Simulation summary

PBEsol gives the band of the twist of NH2 bonded to Hf and Si (the highest in wavenumber of 3 such; one mode per cell) at the reacting site after the step N-H* + HfBr4 → N-HfBr3* + HBr on β-Si3N4(0001) with 6.0 NH2 and 6.0 NH per nm² (1.5 nm² cell) (remark: not checked against measurements; the product may have lower forms; rough, from few k-points) an infrared intensity (per cell, summed over both in-plane directions) of 73 km/mol.
r2SCAN+rVV10 gives the band of the C-H stretch of CH2 bonded to two C (the lower in wavenumber of 2 such; one mode per cell) at the reacting site after the step Ru(chd)(CO)3 → Ru(chd)(CO)2* + CO (chd = 1,3-cyclohexadiene) on α-cristobalite SiO₂(101) slab bearing 4.9 single silanols (≡Si-OH) per square nanometer of surface (1.6 nm² supercell) (remark: not checked against measurements; the product may have lower forms) an infrared intensity (per cell, field normal to the surface) of 4.6 km/mol.
r2SCAN+rVV10 gives the band of the antisymmetric Sn-Cl stretch of Cl bonded to Sn (2 modes per cell) at the reacting site after the step SnCl4(g) → SnCl3* + Cl* (at two bonded surface atoms (bare Si and bare Si)) on Si(110) with adsorbed H covering the rest of the surface (1.3 nm² supercell) (remark: not checked against measurements; the product may have lower forms) an infrared intensity (per cell, field normal to the surface) of 5.8 km/mol.
rev-vdW-DF2 predicts that the band of the bend of OH bonded to two Hf (mixed with the symmetric Hf-O stretch of OH bonded to two Hf; the 6th highest in wavenumber of 6 such; 2 modes per cell) on HfO₂ (amorphous, surface OH: 6.7 nm⁻²) (1.2 nm² supercell) (remark: not checked against measurements; one small patch, and a learned potential made the glass; less sure, as it couples to atoms that were held) has an infrared intensity (per cell, field normal to the surface) of 19 km/mol.
PBEsol predicts that the band of the umbrella of CH3 bonded to Al (one mode per cell) at the reacting site after the step AlHMe2 → AlMe2* + H* on bare Mo(110) (1.1 nm² cell) (remark: not checked against measurements; the product may have lower forms) has an infrared intensity (per cell, field normal to the surface) of 3.7 km/mol.
rev-vdW-DF2 predicts that the band of the antisymmetric deformation of CH3 bonded to C (mixed with the bend of CH bonded to two C and Pt; one mode per cell) at the reacting site after the step Pt(MeCp)Me3 → Pt(MeCp)Me2* + Me* on adsorbate-free Ir(111) (1.0 nm² supercell) (remark: not checked against measurements; other bonds also changed, which the equation doesn't show; the product may have lower forms) has an infrared intensity (per cell, field normal to the surface) of 0.0 km/mol.
PBEsol gives the band of the Hf-Cl stretch of Cl bonded to Hf (one mode per cell) at the reacting site before the step O-H* + (O)2HfCl2* → (O)3HfCl* + HCl (earlier: HfCl4 binds at O-H and loses Cl as HCl, then the grafted group loses Cl as HCl to another O-H) on hydroxyl-terminated α-Al₂O₃(0001) (15.3 μ-OH/nm²) (1.4 nm² supercell) (remark: not checked against measurements; less sure, as it couples to atoms that were held; rough, from few k-points) an infrared intensity (per cell, summed over both in-plane directions) of 18 km/mol.
PBEsol predicts that the band of the bend of OH bonded to Hf and In (the lower in wavenumber of 2 such; one mode per cell) at the reacting site before the step O-H* + O-HfCl3* → (O)2HfCl2* + HCl (earlier: HfCl4 binds at O-H and loses Cl as HCl) on InGaZnO₄ (amorphous, surface OH: 6.9 nm⁻²) (1.2 nm² supercell) (remark: not checked against measurements; one small patch, and a learned potential made the glass; rough, from few k-points) has an infrared intensity (per cell, summed over both in-plane directions) of 24 km/mol.
rev-vdW-DF2 gives the band of the rock of CH3 bonded to Si (mixed with the antisymmetric Si-C stretch of CH3 bonded to Si; the 2nd highest in wavenumber of 3 such; 2 modes per cell) at the reacting site after the step SiMe3(NMe2) → SiMe3* + NMe2* on clean InAs(110) (1.6 nm² supercell) (remark: not checked against measurements; the product may have lower forms) an infrared intensity (per cell, field normal to the surface) of 1.2 km/mol.
PBEsol predicts that the band of the skeletal bend at N bonded to two C and two Ru (mixed with the Ru-C stretch of CH2 bonded to N and Ru; one mode per cell) at the reacting site after the step NMe2* → MeN=CH2* + H* (earlier: NMe2 is adsorbed alone) on bare Ru(0001) (1.0 nm² cell) (remark: not checked against measurements; the product may have lower forms) has an infrared intensity (per cell, field normal to the surface) of 0.1 km/mol.